Simulation summary

compound & space group & case & functional & result \\
\hline
CaCu5 & F-43m & on the lattice of LaCu5 & rSCAN & DOS within ~0.2 eV of E_F 0.462 states/eV per atom \\
orthorhombic W3TaRh2 & #42 & - & WC & DOS within ~0.2 eV of E_F 0.957 states/eV per atom \\
hexagonal CuAgBi & #186 & - & DFT-HSE06 & DOS within ~0.2 eV of E_F 0.379 states/eV per atom; C11 75.50 GPa; C12 48.14 GPa; C13 54.19 GPa; C33 59.17 GPa; C44 -1.78 GPa \\
BaAgSi & P63/mmc & on the lattice of BaCuSi & DFT-HSE06 & DOS within ~0.2 eV of E_F 0.470 states/eV per atom \\